Within r²SCAN, near-interfacial V_O defect with one N atom added, a-HfO2 on a-In2O3 (z = 2.4 Å into amorphous In2O3, with z = 0 at interface 1) (remark: one site in one model; one charge is only metastable; the glass itself may hold the carrier; includes a wider rearrangement of the stack; the same calculation in HSE06 missed its lab check) is found to have a Fermi level above the amorphous In2O3 VBM at which charge states +4 and +3 have equal formation energy of 1.43 eV, a Fermi level above the amorphous In2O3 VBM at which charge states +2 and +1 have equal formation energy of 1.36 eV, a Fermi level above the amorphous In2O3 VBM at which charge states +2 and -1 have equal formation energy of 1.27 eV, a Fermi level above the amorphous In2O3 VBM at which charge states +1 and 0 have equal formation energy of 1.23 eV and a Fermi level above the amorphous In2O3 VBM at which charge states 0 and -1 have equal formation energy of 1.20 eV.